Calculated properties

CaFNSr (R3m) by PET-MAD-S 1.6 (machine-learned potential) (remark: without LO-TO splitting) => highest zone-center phonon 475 cm-1
SnMoS3Te (P3m1) by r2SCAN+rVV10 => density 5.523 g/cm³, mean distance to the nearest neighbour 2.561 Å, lattice constant a 3.474 Å, lattice constant c 12.62 Å, mean distance from the Sn site to its 6 nearest neighbours 2.577 Å
Ca3InO (Pm-3m) by r²SCAN => electron-phonon coupling constant λ 0.382, electrons' mean free path at 300 K 5.295 nm
ordered In₀.₇₅Ga₀.₂₅Se₀.₅S₀.₅ (R3m) by rev-vdW-DF2 => electron effective mass 0.10 m_e
HfO₃Sn (R3m) by PBEsol => mean electronic relative permittivity 5.823, long-wavelength refractive index (mean over directions) 2.413, birefringence (extraordinary less ordinary index) -0.086
AgCuSi₂Sr (I4̄m2) by PBEsol => formation energy -0.4 eV/atom
AlMgSr₂ (R3m) by PBEsol => formation energy 0.0 eV/atom
AlHKSb (R3m) by WC => hole mass (harmonic mean over directions) 0.259 m_e, shear modulus (Hill average) 16.05 GPa, Young's modulus (Hill average) 40.29 GPa, elastic constant C11 65.68 GPa, elastic constant C12 22.90 GPa